Simulation summary

Ti2MoPd [Fm-3m], (110) surface, 11.0 Å film / DFT (r2SCAN) / work function 4.44 eV
Pd6AuZn2 [Fmmm], (001) surface, 12.0 Å film / HSEsol / work function 5.01 eV
Ca4Pt2Pd, (0001) film, about 8 Å thick (on the ordered crystal's own axes) / mBEEF / work function 2.54 eV
FePtNi [C2], (001)-oriented surface, 10.6 Å thick film / HSE03 (remark: doubtful: the run may have ended in a false, metastable or unconverged electronic or spin state) / work function 4.70 eV
MgTaGe, (001) film, approximately 14 Å thick, indexed in the unit cell of the ordered structure / HISS / work function 4.11 eV
Hf2MnRh [P4/mmm], (110)-oriented surface, 8.9 Å thick film / DFT (r2SCAN) (remark: doubtful) / work function 4.11 eV
Ti4GaC2Se [P-6m2], (11-20)-oriented surface, 7.8 Å thick film / DFT (r2SCAN) / work function 3.47 eV
NbAsSe5, Ta substituting for Nb in a sheet, 1 in 4 / TM (remark: doubtful: the k-mesh, or the interpolation on it, may be too coarse) / work function 4.73 eV
Sc4NbCo5 [P4/mmm], (101)-oriented surface, 12.1 Å thick film / r2SCAN+rVV10 / work function 3.70 eV
Ga3Bi [P63/mmc], (10-10) surface, 11.4 Å film / PBEsol+D3(BJ) / work function 4.14 eV
Ta2NiS4 [P-3m1], sheet, number of layers: 1 / v2-sregTM / work function 5.81 eV
Co3Pt3Ni [R3m], (11-20)-oriented surface, 6.6 Å thick film / DFT-PBEsol / work function 4.89 eV
CuFeSb, (100) film, ~8 Å thick, outermost Cu replaced by Ag / DFT (r2SCAN) / work function 4.54 eV
Ni2Cu13 [P-1], (010)-oriented surface, 10.7 Å thick film / DFT (r2SCAN) / work function 4.57 eV
MgScHfFe [P4mm], (110) surface, 10.8 Å film / DFT (r2SCAN) / work function 3.76 eV
Zr2Al3 [P4/m], (110)-oriented surface, 18.7 Å thick film / DFT (r2SCAN) / work function 3.59 eV